1. Si(110), with one H on each top Si atom, after replacing 9.6 H per nm² by F, removal of one surface atom as SiF(g), 1.25 nm² cell: r2SCAN+rVV10 (remark: not checked against measurements; an upper bound) ΔE<sub>removal</sub> at the most favorable site found, with any ligands drawn from the surface 5.37 eV
2. Ru(0001) surface carrying 5.3 adsorbed chlorine atoms per nm², with no termination before adsorption, removal of one surface atom as Ru(g), 0.76 nm² surface cell: r2SCAN+rVV10 (remark: not checked against measurements; an upper bound) ΔE<sub>removal</sub> at the most favorable site found, with any ligands drawn from the surface 8.19 eV
3. bare TiN(100) following fluorine adsorption, 22.4 × 10¹⁴ cm⁻² F added, removal of one surface atom as TiF4(g), 0.71 nm² surface cell: r2SCAN+rVV10 (remark: not checked against measurements; a rebuilt layer, which a real surface needn't reach; an upper bound; the slab may be too thin) ΔE<sub>removal</sub> at the most favorable site found, with any ligands drawn from the surface 3.12 eV
4. Si<sub>0.5</sub>Ge<sub>0.5</sub>(100)-(2×1), one H per dimer atom, with 4.9 H per nm² then replaced by Br, removal of one surface atom as SiBr(g), 1.23 nm² surface cell: r2SCAN+rVV10 (remark: not checked against measurements; an upper bound; one random arrangement of the alloy) ΔE<sub>removal</sub> at the most favorable site found, with any ligands drawn from the surface 5.70 eV
5. pristine InP(110) after adsorption of 2.0 HBr/nm², removal of one surface atom as PBr3(g), 1.47 nm² surface cell: HSE06//r2SCAN+rVV10 (remark: not checked against measurements; an upper bound) ΔE<sub>removal</sub> at the most favorable site found, with any ligands drawn from the surface 5.45 eV
6. Cu(111) surface carrying 6.1 adsorbed iodine atoms per nm², with no termination before adsorption, removal of one surface atom as Cu(g), 0.66 nm² surface cell: RPBE//r2SCAN+rVV10 (remark: not checked against measurements; an upper bound) ΔE<sub>removal</sub> at the most favorable site found, with any ligands drawn from the surface 3.38 eV
7. (0001)-oriented α-quartz SiO<sub>2</sub> with 2 F in place of each of 1.4 O atoms per nm² of its originally bare, siloxane-bridged surface, removal of one surface atom as SiF4(g), 1.44 nm² surface cell: HSE06//r2SCAN+rVV10 (remark: not checked against measurements; an upper bound) ΔE<sub>removal</sub> at the most favorable site found, with any ligands drawn from the surface 5.07 eV
8. Al(100) surface carrying 3.1 adsorbed oxygen atoms per nm², with no termination before adsorption, removal of one surface atom as AlO(g), 1.27 nm² surface cell: RPBE//r2SCAN+rVV10 (remark: not checked against measurements; a rebuilt layer, which a real surface needn't reach; an upper bound) ΔE<sub>removal</sub> at the most favorable site found, with any ligands drawn from the surface 5.30 eV
9. AlN(10-10), with one F on each top Al and one H on each top N, after replacing 4.3 N per nm² by 3 F each, removal of one surface atom as AlF3(g), 0.93 nm² surface cell: r2SCAN+rVV10 (remark: not checked against measurements; a rebuilt layer, which a real surface needn't reach; an upper bound) ΔE<sub>removal</sub> at the most favorable site found, with any ligands drawn from the surface 3.28 eV
10. hydroxylated monoclinic HfO<sub>2</sub>(-111) (2.3 terminal + 2.3 bridging OH nm⁻²) after adsorbing 0.8 HF nm⁻², removal of one surface atom as H2O(g), 1.31 nm² surface cell: r2SCAN+rVV10 (remark: not checked against measurements; an upper bound) ΔE<sub>removal</sub> at the most favorable site found, with any ligands drawn from the surface 1.49 eV
11. initially bare α-Al2O3(0001), after adsorbing 7.3 HF per nm², removal of one surface atom as H2O(g), 1.37 nm² cell: r2SCAN+rVV10 (remark: not checked against measurements; a rebuilt layer, which a real surface needn't reach; an upper bound) ΔE<sub>removal</sub> at the most favorable site found, with any ligands drawn from the surface 1.70 eV
12. reconstructed fluorinated β-Ga<sub>2</sub>O<sub>3</sub>(010) with terminal and bridging F after adsorption of 1.5 HF/nm², removal of one surface atom as GaF3(g), 1.37 nm² surface cell: RPBE//r2SCAN+rVV10 (remark: not checked against measurements; a rebuilt layer, which a real surface needn't reach; an upper bound) ΔE<sub>removal</sub> at the most favorable site found, with any ligands drawn from the surface 1.58 eV
13. Ag(111) surface carrying 1.2 adsorbed iodine atoms per nm², with no termination before adsorption, removal of one surface atom as AgI(g), 0.86 nm² surface cell: r2SCAN+rVV10 (remark: not checked against measurements; an upper bound) ΔE<sub>removal</sub> at the most favorable site found, with any ligands drawn from the surface 4.00 eV
14. Cl-substituted β-Si<sub>3</sub>N<sub>4</sub>(0001) (rearranged, initially clean, 2.0 N replaced per nm², 3 Cl per replaced N), removal of one surface atom as SiCl4(g), 1.50 nm² surface cell: RPBE//r2SCAN+rVV10 (remark: not checked against measurements; a rebuilt layer, which a real surface needn't reach; an upper bound) ΔE<sub>removal</sub> at the most favorable site found, with any ligands drawn from the surface 7.25 eV
15. F-substituted m-ZrO<sub>2</sub>(-111), initially bare, with 3.0 O per nm² removed and 2 F added for each, removal of one surface atom as ZrF4(g), 1.33 nm² surface cell: RPBE//r2SCAN+rVV10 (remark: not checked against measurements; an upper bound) ΔE<sub>removal</sub> at the most favorable site found, with any ligands drawn from the surface 2.82 eV
16. rearranged configuration of a-InGaZnO<sub>4</sub> with surface OH after HCl adsorption at 3.4 molecules/nm², removal of one surface atom as GaCl3(g), 1.16 nm² surface cell: rev-vdW-DF2//r2SCAN+rVV10 (remark: not checked against measurements; a rebuilt layer, which a real surface needn't reach; an upper bound; one patch of a glass that a learned potential made) ΔE<sub>removal</sub> at the most favorable site found, with any ligands drawn from the surface 3.11 eV